Calculated properties

Compound; Space group; Case; Method; Volume [A^3/atom]
LaAg2AlIn; I4mm; 3 + 3 superlattice; r2SCAN; 23.1
BiCs2SbS4; P3m1, No. 156; superlattice with 3/3 periodicity; HSE06; 29.9
InLu3C; Pm-3m, No. 221; -; PBEsol; 21.0
AlCuSrN; P4/nmm, No. 129; -; HSE06; 17.4
PtPdSi; P63mc, No. 186; -; PET-OMat-S (machine-learned potential); 15.3
Lu2La2SiGeO; P4/mmm, No. 123; superlattice with 2/2 periodicity; r2SCAN; 23.2
Rh3Ir3Hf4; Cmmm, No. 65; superlattice with 1/1 periodicity; r2SCAN; 16.7
Cu3CoCd2Mg2; P4mm, No. 99; superlattice with 1/1 periodicity; PET-OMat-S (machine-learned potential); 15.5